DFT results

crystal; symmetry; case; method; remark; result
Pb₂Zn₃S₃Te₂; No. 160; -; SG4; -; density of states within about 0.2 eV of the Fermi energy 0.163 states/eV per atom
Sc₂AsSe; No. 166; in the unit cell of Sc₂AsS; TM; -; "density of states within about 0.2 eV of the Fermi energy 0.370 states/eV per atom; avg. Fermi velocity v_F 6.345 10⁵ m/s"
Pt₂Si₃; No. 194; -; GGA-PBEsol; -; density of states within about 0.2 eV of the Fermi energy 0.291 states/eV per atom
TiTaSb; I4/mmm; +5.4% shear strain between [001] and [110]; r²SCAN; -; "density of states within about 0.2 eV of the Fermi energy 0.572 states/eV per atom; strain energy 7.170 meV per atom; shear stress 2.203 GPa"
Mn2GeSe4; Cmmm; -; GGA-PBEsol; not the ground state; "density of states within about 0.2 eV of the Fermi energy 0.448 states/eV per atom; arithmetic mean of the Voigt and Reuss shear moduli 32.07 GPa; Hill-averaged Young's modulus 80.41 GPa; highest spin magnetic moment among all atomic sites 3.865 μ_B; Poisson's ratio (Hill) 0.254; aggregate compressional wave velocity V_P 4.052 km s⁻¹"
Ti₂NbSn; No. 123; -; GGA-PBEsol; -; "density of states within about 0.2 eV of the Fermi energy 0.738 states/eV per atom; avg. Fermi velocity v_F 3.544 10⁵ m/s; arithmetic mean of the Voigt and Reuss shear moduli 60.34 GPa; Hill-averaged Young's modulus 157.1 GPa; stiffness matrix element C11 188.0 GPa; stiffness matrix element C12 115.2 GPa"
Sr₂CoRuFe₂Si₄; No. 21; -; GGA-PBEsol; -; "density of states within about 0.2 eV of the Fermi energy 0.641 states/eV per atom; arithmetic mean of the Voigt and Reuss shear moduli 66.55 GPa; Hill-averaged Young's modulus 158.5 GPa; Poisson's ratio (Hill) 0.191; aggregate compressional wave velocity V_P 5.568 km s⁻¹; transverse sound velocity v_t of the polycrystalline aggregate 3.443 km s⁻¹"
Nb₂CuAl; No. 139; -; AM05; -; "density of states within about 0.2 eV of the Fermi energy 0.541 states/eV per atom; avg. Fermi velocity v_F 4.710 10⁵ m/s"